Calculated properties

According to r2SCAN+rVV10, Y-substituted tetragonal HfO2 (P42/nmc) at 12.5% of cation sites with compensating vacancies at 3.12% of O sites, in a clustered configuration with the dopants on neighbouring sites (stress-free, Hf28Y4O62 cell) has a mean Y bond length of 2.289 Å.